First-principles data

Q: What does rev-vdW-DF2 give for the reaction CHNH* → CH* + NH* on Ru(0001)?
A: The TS C···N distance (bond cleavage) is 1.80 Å, the absolute value of the transition-state imaginary frequency, frozen slab is 453 cm⁻¹, the q_Bader(ads) at the TS is -0.83 e and the zero-point energy contribution to the forward activation barrier is -0.09 eV.

Task: estimate the rev-vdW-DF2 result for the reaction CNH* → NH* + C* on Co/Si-terminated CoSi2(110).
Answer: TS C···N distance (bond cleavage) 2.08 Å, absolute value of the transition-state imaginary frequency, frozen slab 349 cm⁻¹, q_Bader(ads) at the TS -2.73 e and zero-point energy contribution to the forward activation barrier 0.01 eV

Task: estimate the rev-vdW-DF2 result for the bond-breaking step that turns adsorbed CCN into adsorbed C2 plus nitrogen adatom on Al/Sc-terminated Al3Sc(111) (remark: the surface itself rearranges).
Answer: TS C···N distance (bond cleavage) 1.90 Å, absolute value of the transition-state imaginary frequency, frozen slab 456 cm⁻¹ and zero-point energy contribution to the forward activation barrier -0.07 eV

Q: What does rev-vdW-DF2 give for the reaction CH2NH2* → CH2* + NH2* on Si-terminated NiSi2(111)?
A: The TS C···N distance (bond cleavage) is 2.20 Å, the absolute value of the transition-state imaginary frequency, frozen slab is 362 cm⁻¹, the q_Bader(ads) at the TS is -1.11 e and the zero-point energy contribution to the forward activation barrier is -0.10 eV.

Task: estimate the rev-vdW-DF2 result for the elementary step CH3CH(C)NC(CH3)O* + * → CH3C(O)N* + CH3CHC* on Co(0001).
Answer: TS C···N distance (bond cleavage) 1.98 Å, absolute value of the transition-state imaginary frequency, frozen slab 376 cm⁻¹, q_Bader(ads) at the TS -1.23 e and zero-point energy contribution to the forward activation barrier -0.11 eV

Task: estimate the rev-vdW-DF2 result for the bond-breaking step that turns adsorbed CCN into adsorbed C2 plus nitrogen adatom on Co/Si-terminated CoSi(100).
Answer: TS C···N distance (bond cleavage) 2.00 Å, absolute value of the transition-state imaginary frequency, frozen slab 381 cm⁻¹, q_Bader(ads) at the TS -2.90 e and zero-point energy contribution to the forward activation barrier -0.06 eV

Task: estimate the rev-vdW-DF2 result for the cleavage of adsorbed HCN into adsorbed CH and one N adatom on the Si-terminated (021) face of TiSi2 in the C49 structure (lattice constants ordered a < c < b).
Answer: TS C···N distance (bond cleavage) 1.85 Å, absolute value of the transition-state imaginary frequency, frozen slab 526 cm⁻¹, q_Bader(ads) at the TS -2.80 e and zero-point energy contribution to the forward activation barrier -0.06 eV

Task: estimate the rev-vdW-DF2 result for the surface reaction CH3NH2_ads → CH3_ads + NH2_ads on tetragonal MoSi2(112), Si termination.
Answer: TS C···N distance (bond cleavage) 2.20 Å, absolute value of the transition-state imaginary frequency, frozen slab 481 cm⁻¹, q_Bader(ads) at the TS -0.43 e and zero-point energy contribution to the forward activation barrier -0.16 eV

Task: estimate the rev-vdW-DF2 result for the reaction CHNH* → CH* + NH* on Mo(111).
Answer: TS C···N distance (bond cleavage) 1.90 Å, absolute value of the transition-state imaginary frequency, frozen slab 483 cm⁻¹, q_Bader(ads) at the TS -1.53 e and zero-point energy contribution to the forward activation barrier -0.06 eV

Task: estimate the rev-vdW-DF2 result for the reaction CHNH2* → NH2* + CH* on Si-terminated TiSi(210) (axes b < c < a).
Answer: TS C···N distance (bond cleavage) 2.16 Å, absolute value of the transition-state imaginary frequency, frozen slab 329 cm⁻¹, q_Bader(ads) at the TS -1.41 e and zero-point energy contribution to the forward activation barrier -0.11 eV

Task: estimate the rev-vdW-DF2 result for CHNH* → CH* + NH* on Al/Ir-terminated IrAl(110).
Answer: TS C···N distance (bond cleavage) 1.92 Å, absolute value of the transition-state imaginary frequency, frozen slab 516 cm⁻¹, q_Bader(ads) at the TS -1.29 e and zero-point energy contribution to the forward activation barrier -0.09 eV

Q: What does rev-vdW-DF2 give for the reaction CHNCH2CH2N* → NCH2CH2N* + CH* on Al/Ni-terminated NiAl(110)?
A: The TS C···N distance (bond cleavage) is 1.88 Å, the absolute value of the transition-state imaginary frequency, frozen slab is 416 cm⁻¹, the q_Bader(ads) at the TS is -3.12 e and the zero-point energy contribution to the forward activation barrier is -0.10 eV.

Q: What does rev-vdW-DF2 give for CH3NH2_ad → CH3_ad + NH2_ad on ZrSi2(021) (Si-term., c < a < b)?
A: The TS C···N distance (bond cleavage) is 2.25 Å, the absolute value of the transition-state imaginary frequency, frozen slab is 542 cm⁻¹, the q_Bader(ads) at the TS is -0.51 e and the zero-point energy contribution to the forward activation barrier is -0.19 eV.

Q: What does rev-vdW-DF2 give for the dissociation of adsorbed CHNH2 into adsorbed NH2 and CH on the Si-terminated Mo3Si(110) surface?
A: The TS C···N distance (bond cleavage) is 1.93 Å, the absolute value of the transition-state imaginary frequency, frozen slab is 403 cm⁻¹, the q_Bader(ads) at the TS is -1.15 e and the zero-point energy contribution to the forward activation barrier is -0.10 eV.

Q: What does rev-vdW-DF2 give for CHNH2* → NH2* + CH* on the Si-terminated HfSi(210) surface (b < c < a)?
A: The TS C···N distance (bond cleavage) is 2.16 Å, the absolute value of the transition-state imaginary frequency, frozen slab is 340 cm⁻¹, the q_Bader(ads) at the TS is -1.48 e and the zero-point energy contribution to the forward activation barrier is -0.11 eV.